DFT results

DFT-PBEsol run on Mg2ZnO3 [Immm] finished: effective mass of electrons = 0.29 m_0
DFT (r2SCAN) run on MgZn3SeTe3 [P3m1], at 3 GPa finished: effective mass of electrons = 0.15 m_0
MS2 run on SiSn [P63mc] finished: effective mass of electrons = 0.14 m_0
RPBE run on Al2Ga4P5As [Cm], under biaxial strain of +2% in the (001) plane finished: effective mass of electrons = 0.12 m_0
DFT-PBEsol run on Y2ReO5 [P4/n] finished: effective mass of electrons = 0.87 m_0
GFN1-xTB (tight binding) run on hexagonal boron nitride, under biaxial strain of +3% in the (0001) plane finished: effective mass of electrons = 0.72 m_0
DFT-PBEsol run on SnCdNa2Se4 [I-42m], in the unit cell of Na2CdSnTe4 finished: effective mass of electrons = 0.17 m_0
DFT (r2SCAN) run on ordered AlP0.2As0.8 [R3m] finished: effective mass of electrons = 0.32 m_0
GLLB-SC run on pyrochlore indium germanate, under biaxial strain of +1.2% in the (001) plane finished: effective mass of electrons = 0.24 m_0
DFT-PBE run on LiNbO3-type MgTiO3 [R3c] (remark: doubtful) finished: effective mass of electrons = 1.92 m_0
PW91 run on In3GaP4 [P-43m], -3% biaxial strain in the (001) plane, other dimensions held finished: effective mass of electrons = 0.09 m_0
rSCAN run on Mg2GeSiN4 [Pc], ε_[100] = -2%, uniaxial finished: effective mass of electrons = 0.32 m_0